r²SCAN+rVV10 predicts that Tl(0001) on Mo2N(001) (anti-anatase structure) has a work of separation of 1.68 J/m2, a work of adhesion (lesser of the work of separation and twice the metal surface energy) of 0.938 J/m2, a contact angle of 0 degrees and an interface spacing of 2.44 Å. r²SCAN+rVV10 predicts that Fm-3m Ag(100) on Ibam SiS2(010) (remark: this method failed a lab check: work of separation) has a work of separation of 0.378 J/m2. r²SCAN+rVV10 with HSE06 band edges predicts that a film of Fm-3m Ag (110) on Cmce FeSi2 (110), lattice match 3 (remark: this method failed a lab check: a barrier's change between two metals on one substrate) has an E_c − E_F at the interface of 1.18 eV and an E_F − E_v at the interface of 0.445 eV. r²SCAN+rVV10 gives P6_3/mmc MgMoN2 (0001) on top of Pnnm RuSb2 (010) a work of separation of 1.27 J/m2, a shortest interfacial contact distance of 2.76 Å and an interfacial dipole shift of -1.54 eV. r²SCAN+rVV10 predicts that Fd-3m La2Hf2O7(110) on F-43m NbFeSb(110) has a work of separation of 1.10 J/m2, a shortest interfacial contact distance of 1.98 Å and an interfacial dipole shift of -1.22 eV. r²SCAN+rVV10 predicts that Fddd TiSi2 (010) on top of R-3 ZnSnF6 (01-12) (remark: this method failed a lab check: work of separation) has a work of separation of 1.11 J/m2. r²SCAN+rVV10 with HSE06 band edges predicts that P6_3mc GaN (11-20) with an I-4 ZnGa2Se4 (100) overlayer has a valence-band edge of ZnGa2Se4 above that of GaN of -0.963 eV and a conduction-band edge of ZnGa2Se4 above that of GaN of -1.73 eV. r²SCAN+rVV10 gives Fm-3m Co2FeAl (110) on top of P6_3/m Si3N4 (10-10) (remark: this method failed a lab check: work of separation) a work of separation of 2.71 J/m2. r²SCAN+U gives NiO4Te (No. 14) a ΔH_f of -1.22 eV atom⁻¹. r²SCAN+rVV10 with HSE06 band edges gives I-42d CuGaS2 (110) with a P3_121 Te (10-10) overlayer a valence-band edge of Te above that of CuGaS2 of 0.770 eV and a conduction-band edge of Te above that of CuGaS2 of -1.00 eV. r²SCAN+rVV10 predicts that Pm-3m VIr3 (110) on top of P4_2/mnm IrO2 (100) has a work of separation of 3.69 J/m2, a shortest interfacial contact distance of 1.80 Å and a work function difference (VIr3 minus IrO2) of -1.85 eV. r²SCAN+rVV10 gives P6_3/m Nb3Se4 (10-10) on top of P4/nmm Ba2OTe (001) a shortest interfacial contact distance of 2.80 Å and an interfacial dipole shift of 1.03 eV. G₀W₀@r²SCAN predicts that rosiaite-type O6Sb2Sr has a computed minimum direct gap minus fundamental gap from G0W0, excluding exciton binding of 0.27 eV. r²SCAN+rVV10 predicts that Fddd InOF (100) on top of I-42d AgGaS2 (110) has a work of separation of 1.53 J/m2, a shortest interfacial contact distance of 1.94 Å and an interfacial dipole shift of 0.494 eV. r²SCAN+rVV10 gives Pt (111)/ZrO2 (111) (baddeleyite structure) an interface spacing of 1.86 Å. r²SCAN predicts that the (11-22) surface of BaZnO2 (P3121) has a surface energy γ of 0.93 J/m2.